{"formula": "bismuth oxide fluoride (BiOF)", "sg": "No. 57", "xc": "r2SCAN+D4", "shear modulus [GPa]": 32, "Young's modulus [GPa]": 83}
{"formula": "Na4Hf3Ti9N16", "sg": "Pm", "xc": "r2SCAN", "shear modulus [GPa]": 117, "Young's modulus [GPa]": 287}
{"formula": "Cr₄Ge₂O₉Cl₂", "sg": "No. 150", "xc": "r2SCAN+U+rVV10", "magnetic moment [μB/atom]": 0.00}
{"formula": "niobium dioxide (NbO₂)", "sg": "No. 14", "case": "(11-1) surface", "xc": "r2SCAN", "ionization potential [eV]": 3.81}
{"formula": "Mo₇Hf(021) surface", "sg": "No. 12", "xc": "r2SCAN", "surface energy [J/m2]": 3.01}
{"formula": "Rh₂Ru₂SrBaAs₄(001) surface", "sg": "No. 115", "case": "different surface termination", "xc": "r2SCAN", "surface energy [J/m2]": 0.85}
{"formula": "Co₂Nb₃TaSi₄", "sg": "No. 25", "xc": "r2SCAN", "remark": "the magnetic order is undecided", "magnetic moment [μB/atom]": 0.05}
{"formula": "Cu5Sn4", "sg": "C2/m", "xc": "r2SCAN", "calculated band gap [eV]": 0.00}
{"formula": "V₃SnPb₂CaTlO₁₂", "sg": "No. 2", "xc": "HSE06", "calculated least direct gap [eV]": 3.87, "density [g/cm³]": 5.43, "energy above competing phases [meV/atom]": 23}
{"formula": "MoNbSe", "sg": "No. 129", "xc": "r2SCAN+rVV10", "density [g/cm³]": 8.08, "energy above competing phases [meV/atom]": 159, "cohesive energy [eV/atom]": 5.63, "states at Fermi level [per eV per atom]": 0.67}
{"formula": "GaAgP₂S₆", "sg": "No. 149", "xc": "r2SCAN+rVV10", "shear modulus [GPa]": 18, "Young's modulus [GPa]": 46}
{"formula": "Sr₅NaGeSe₅", "sg": "No. 8", "xc": "r2SCAN", "magnetic moment [μB/atom]": 0.00}
{"formula": "La4PdGa12", "sg": "Im-3m", "case": "(510) surface", "xc": "r2SCAN", "surface energy [J/m2]": 1.02}
{"formula": "CuV2O6", "sg": "Pbam", "case": "(110) surface", "xc": "r2SCAN+U+rVV10", "ionization potential [eV]": 8.44}
{"formula": "AlRu₂FeSc₂(113) surface", "sg": "No. 63", "xc": "r2SCAN", "surface energy [J/m2]": 2.02}
{"formula": "Sc2Hf3", "sg": "Cmcm", "case": "(100) surface", "xc": "r2SCAN", "work function [eV]": 3.10}
{"formula": "InLiSeS", "sg": "No. 12", "xc": "r2SCAN+rVV10", "formation energy [eV/atom]": -1.03}
{"formula": "SnCuBaKSe₄", "sg": "No. 23", "case": "neutral vacant Cu site (Va(Cu))", "xc": "r2SCAN", "change of the net moment by a vacancy [μB]": 0.24}
{"formula": "Th₂MoO₁₂As₂", "sg": "No. 15", "xc": "r2SCAN", "formation energy [eV/atom]": -2.53}
{"formula": "Y2HfSnW2O12", "sg": "P2", "xc": "r2SCAN", "magnetic moment [μB/atom]": 0.00}
{"formula": "BiLu₂O₃Cl₃(001) surface", "sg": "No. 11", "xc": "r2SCAN", "surface energy [J/m2]": 0.04}
{"formula": "rutile-type ruthenium oxide", "xc": "r2SCAN", "largest atomic moment [μB]": 0.76}
{"formula": "ZrTl₄O₄", "sg": "No. 2", "xc": "HSE06", "calculated band gap [eV]": 2.52}
{"formula": "Au₂BaO₄", "sg": "No. 88", "case": "H in an interstitial position (Hᵢ)", "xc": "r2SCAN, against HSE06's band edges", "defect's donor level, below the conduction-band bottom [eV]": 0.89, "defect's acceptor level, above the valence-band top [eV]": 2.81, "defect's deepest level, from the nearer band edge [eV]": 0.89, "formation energy of interstitial H⁺ at the valence-band top, from H2 gas [eV]": -0.85}